[HSE06 hybrid DFT] wurtzite ZnO (space group P63mc), As on O's site, net spin 0 μB at charge +3 and 1 μB at charge +2 (remark: it has rearranged away from the named sites; the same atoms are lower as another defect; one charge is never the lowest (negative U)): total mass-weighted distortion ΔQ (+3/+2) = 13.57 amu^½ Å, largest shift in atomic position between the relaxed +3 and +2 charge states = 1.01 Å
[HSE06 (relaxed in HSE06)] interstitial hydrogen in amorphous indium tin oxide (In:Sn = 9:1), mean over sites, EF = Ec, versus ½H2 (remark: a learned potential made the glass; not checked against measurements; some of its traps are shallow in r2SCAN, and may ionise in a larger cell): ΔEf (charge -1) = 1.34 eV
[PBE0-D3(BJ)/SMD//B3LYP-D4] aqueous cleavage of the Si-Si bond of SiF3-SiH2CH3 (a cluster model of carbon-doped silicon) by HF, 3 added explicit waters, c(etchant) = 1 mol/L, along the associative path (remark: this method missed its lab check): ΔGRC relative to isolated reactants (T = 25 °C) = 32.5 kJ mol⁻¹, G_rel of the Si–F bond-forming, H-transfer transition state TS1 (25 °C, zero at separated reactants) = 29.2 kJ mol⁻¹, free energy ΔG of the reaction intermediate referenced to infinitely separated reactants (adduct, 25 °C) = 18.6 kJ mol⁻¹, ΔG‡ of TS2 for Si–Si scission with 2 H transfers at 25 °C, measured from the separated reactants = 122.9 kJ mol⁻¹, ΔG of the product complex vs. separated reactants (25 °C) = -85.0 kJ mol⁻¹
[PBEsol ΔSCF on r2SCAN+rVV10 geometries] adsorbate-free Ir(111), surface Ir atom (bonded to 9 Ir, and to O of the adsorbate; level with the adsorbate-free surface's top heavy atom; one of 3 alike) beside intact adsorbed Ir(acac)3, at a coverage of 0.63/nm² (remark: its lab check passed, but had no case like this): binding energy of the Ir 4f7/2 photoemission line (zero at the Fermi level, calibrated using one measured line) = 60.72 eV, Ir 4f7/2 relative binding energy (substrate line set to zero) = -0.08 eV
[binary-encounter-Bethe (BEB) theory on G0W0 levels//ωB97X-D3(BJ)] gaseous WF3Cl, name: chlorotrifluorotungsten (remark: not checked against measurements; a ground state's spin is unsure): Maxwellian electron-impact ionization rate coefficient at Te = 2 eV = 2.2e-16 m³/s, Maxwellian electron-impact ionization rate coefficient at Te = 3 eV = 1.7e-15 m³/s, Maxwellian electron-impact ionization rate coefficient at Te = 5 eV = 1.2e-14 m³/s, Maxwellian electron-impact ionization rate coefficient at Te = 10 eV = 6.5e-14 m³/s
[r2SCAN+rVV10] extra Al atom on the surface of free-standing puckered monolayer SnSe (remark: one charge is never the lowest in HSE06 (negative U); such values missed their lab check): (0/+1) donor level above the valence band = 1.04 eV, donor ionization energy (0/+1) = 0.35 eV, ε(+1/0) − E_vac = -3.61 eV, acceptor ionization energy (-1/0) = 1.16 eV, (-1/0) acceptor level below the conduction band = 0.23 eV, ε(0/-1) − E_vac = -3.49 eV
[r2SCAN on HSE06 geometries] wurtzite GaN (space group P63mc), As on N's site next to Ca on Ga's site, charge 0, spin 1/2, about C3v symmetry, nucleus: N with 4 Ga at 1.94 to 1.97 Å, 3.18 Å from the atom with the most spin, mean of 3 alike (remark: in a test radical the isotropic part was over 25% off the all-electron value): a_iso(¹⁴N) = 9.27 MHz, ¹⁴N anisotropic hyperfine constant b (A∥ = a + 2b) = 3.37 MHz
[DD-PBE0 on HSE06 geometries] monoclinic hafnium dioxide, Cu(i)-Sc(Hf) associate, charge -1, spin 1/2, about C1 symmetry, nucleus: Sc with 7 O at 2.11 to 2.31 Å and 1 Cu at 2.58 Å, part of the defect, 2.58 Å from the atom with the most spin (remark: not checked against measurements; this charge is never the stable one; the sign means little, as η is near 1): scandium-45 quadrupole coupling constant (QCC) = 10.5 MHz
[a mean-field microkinetic model on r2SCAN+rVV10//rev-vdW-DF2 (worse than guessing on published processes)] thermal ALD of Ru on Ru(10-11) from Ru(Me-amd)2(CO)2, then HCOOH, doses: 10 Pa for 2 s then 100 Pa for 10 s, with 5 s purges, Me-amd: N,N'-dimethylacetamidinate (remark: this model missed its lab check; the precursor already loosens a ligand as it lands; the model has no sink for the precursor's carbon, so any that stays limits growth; no growth of Ru, with solid C favoured; that may be false, as this functional puts deposition too far uphill): net growth per cycle (GPC) of Ru at 100 °C = 0.00 atoms/nm², net growth per cycle (GPC) of Ru at 200 °C = 0.035 atoms/nm²
[r2SCAN meta-GGA] hafnon (hafnium orthosilicate), F(O), total spin moment of 0 μB in the +1 charge state and 1 μB in the 0 charge state (remark: one charge is never the lowest (negative U); one vibration describes it poorly; such values missed their lab check): Huang–Rhys factor S for relaxation in charge state +1 from the geometry of charge state 0 = 51, effective phonon energy at charge +1, +1/0 configuration coordinate = 60 meV, effective phonon energy at charge 0, +1/0 configuration coordinate = 40 meV, emission FWHM at 0 K for hole capture in charge state 0 = 0.63 eV
[rev-vdW-DF2] surface reaction CH2C_ads → CH2_ads + C_ads at the Al-terminated (10-11) surface of Ni2Al3 (remark: not checked against measurements): reaction energy with each species adsorbed separately = -0.35 eV
[r2SCAN on r2SCAN+rVV10 geometries] amorphous Ta2O5 with 4.7 OH per nm², Ti atom (in C9H21O3Ti; bonded to 3 O, and to 3 O of the surface) of the adsorbed product of the step O-H* + Ti(OiPr)4 → O-Ti(OiPr)3* + iPrOH, coverage 0.79 per nm² (remark: one small patch, and a learned potential made the glass; the surface is metastable, as it has a lower form; the product may have lower forms): Bader atomic charge q(Ti) in the electronic ground state = 2.29 e, final-state Bader charge of Ti, including the core-hole charge = 2.08 e, Bader electrons gained by the adsorbate upon core-hole creation (overestimates the charge transfer) = 0.38